Simulation summary

Ag2AsS3 in Imm2 was studied in MACE-MPA-0 (machine-learned potential), where its V/N equals 23.1 Å³ per atom. Sc4La3BiO12 in P1 (+1% biaxial strain in the (001) plane) was studied in r²SCAN, where its unit-cell parameter a equals 5.801 angstrom, its lattice parameter b equals 5.805 angstrom, its c equals 9.909 angstrom, its ρ equals 6.078 g/cm3, its ⟨d_NN⟩ equals 2.139 angstrom and its minimum distance from O to its nearest neighbors equals 2.028 angstrom. Within PET-OMAD-S (machine-learned potential), Sc3InAl2N6 in P3m1 is found to have an elastic tensor component C44 of 123.3 GPa, a polycrystalline Poisson's ratio ν (Hill average) of 0.231, a longitudinal sound velocity v_l (polycrystalline) of 8.829 km s⁻¹, a transverse elastic wave velocity in the polycrystal of 5.225 km s⁻¹ and an elastic-constant Debye temperature T_D of 788.7 K. CaMgSe2 in Cmcm was studied in TM, where its theoretical band gap equals 2.56 eV. Within vdW-DF, La2ScZn in P4mm is found to have a ΔE_f of -0.18 eV atom⁻¹. GaAlPBi in P3m1 was studied in GGA-PBEsol, where its wavenumber of the lowest-lying optical phonon at the Brillouin zone centre (negative if imaginary) equals 43.04 cm-1. Within GGA-PBEsol, NaAgSe in F-43m is found to have a wavenumber of the lowest-lying optical phonon at the Brillouin zone centre (negative if imaginary) of 85.33 cm-1. Rh2PdZn3 in P4/mmm ((100)-plane biaxial strain: -0.5%) was studied in GGA-PBEsol (remark: without LO-TO splitting), where its ω_max(Γ) equals 233 cm-1. Within PET-OMAD-S (machine-learned potential), SnC5Si2 in I-4 is found to have a ΔE_f of 0.48 eV atom⁻¹. Within PET-MAD-S 1.6+D3(BJ) (machine-learned potential), ZnAl2GeN4 in Pm (same cell size and shape as ZnAl2SnN4) is found to have a wavenumber of the lowest-lying optical phonon at the Brillouin zone centre (negative if imaginary) of 150.8 cm-1. Mg2BeZnS4 in R3m was studied in PET-OMat-S (machine-learned potential) (remark: without LO-TO splitting), where its ω_max(Γ) equals 603 cm-1. Within PET-OMat-S+D3(BJ) (machine-learned potential), Y2H2SeS3 in Pm ([010] axis strained uniaxially by -0.75%) is found to have a strain energy per atom of 0.260 meV/atom and a uniaxial normal stress (compression negative) of -0.530 GPa. Within MS-B86bl, Ti2MoAl5 in Pmm2 is found to have a V/N of 15.7 Å³ per atom. Within r2SCAN+D4, In3Al2N2P3 in R3m ([1-100] axis strained uniaxially by -1.2%) is found to have a V/N of 19.0 Å³ per atom. Within HSE06, strontium aluminum niobate in I4/m is found to have a theoretical lowest direct band-gap energy E_dir of 4.587 eV. Within r2SCAN+D3(BJ), SiGeCl4 in Pmn21 is found to have a V/N of 28.5 Å³ per atom.